As4Er5Se (Immm) by r2SCAN+rVV10 (remark: 4f levels left out) => calculated Eg 0.00 eV
Au8MnS16Sc7 (C2/m) by r2SCANh => calculated Eg 0.76 eV
Cd2Te3Zn (Cc) by DFT-HSE06 => calculated Eg 1.76 eV
BePd2Ti (P4/mmm) by DFT-r2SCAN => calculated Eg 0.00 eV
F8LiO40Ti8Tl7W8 (Cm) by r2SCANh => calculated Eg 4.25 eV
2H-GdI2 by DFT-HSE06 => calculated Eg 1.03 eV
Sr3Y(BO3)3 (R-3) by DFT-HSE06 => calculated Eg 6.44 eV
AlCu2InSe4 (I-4) by DFT-HSE06 => calculated Eg 1.48 eV
Mg2Rh3Zn (Cmmm) by DFT-r2SCAN => calculated Eg 0.00 eV
Bi7GaIn8O24 (P1) by r2SCANh => calculated Eg 3.86 eV
NZr2 (P-3m1) by DFT-r2SCAN => calculated Eg 0.00 eV
CuPdTe4 (P2/m) by DFT-r2SCAN => calculated Eg 0.00 eV